Calculated properties

| compound | symmetry | case | theory | remark | result |
|---|---|---|---|---|---|
| tungsten (W) | Im-3m | ordered Pd-for-W substitution (1 per 16 W sites), neutral W15Pd supercell, space group Pm-3m, uniaxial tension along [100], transverse stresses relaxed | RPBE | not checked against measurements; earlier instabilities weren't tested | tensile σ_ideal (first true-stress peak) 20.4 GPa; engineering tensile strain at peak stress 15 %; change in ideal tensile strength relative to the pure host -25.5 % |
| copper (Cu) | Fm-3m | under [211] uniaxial tensile stress | DFT-PBEsol | the same calculation in r2SCAN missed its lab check; in r2SCAN an instability sets in before the peak | tensile σ_ideal (first true-stress peak) 15.4 GPa |